With r²SCAN, we obtain for a neutral Cl vacancy in K2PtCl4 (P4/mmm) (28-atom cell, from the pure elements) a formation energy E_f of 3.07 eV.
Calculations on KMnS₂ (C2/c, monoclinic) with HSE06 yield a total magnetic moment per atom of 0.50 μ_B/atom.
Calculations on GeSb₂Se₂Te₂ (R3m, rhombohedral) with TPSS yield a conduction-band effective mass of 0.14 mₑ.
Calculations on ZrSn₃S₈ (R3̄m, rhombohedral) with LDA yield a calculated widest gap in the density of states around EF of 0.410 eV and a calculated highest occupied to lowest unoccupied eigenvalue gap of 0.410 eV.
Calculations on a (010) surface slab of InAl₂P₃ (thickness ≈ 12 Å, indexed as {110} in the underlying cubic cell, N substituted for the outermost P) with PBE yield an electron affinity (EA) of 4.27 eV.
Calculations on the (100) face of Cd₃SSeTe (Imm2, orthorhombic) (thickness t = 4.4 Å) with r²SCAN (remark: doubtful: it includes the strain energy of another functional's geometry) yield a surface energy σ of 0.29 J/m^2.
With PET-OMat-S (machine-learned potential), we obtain for a neutral arsenic-site vacancy in Ga₂AlN₂As (P3m1, trigonal) (vs. pure elements, 24 atoms/cell) a formation energy E_f of -0.65 eV.
Calculations on Pb₂CGe (R3m, rhombohedral) with PBEsol yield a volume per atom of 25.5 Å^3/atom.